CdHg3Se2Te2 (space group Cmm2) by MACE-MPA-0 (machine-learned potential) → formation enthalpy -0.28 eV per atom
intermetallic RuNi(11-20) slab (space group R-3m), thickness t = 9.2 Å by PBE → WF 4.51 eV
europium germanide EuGe2 (space group P6/mmm), (11-20) facet, thickness t = 6.6 Å by PBE → WF 3.79 eV
Hf2ZrC3 (space group P-3m1) by MACE-MPA-0 (machine-learned potential) → volume 12.8 A^3/atom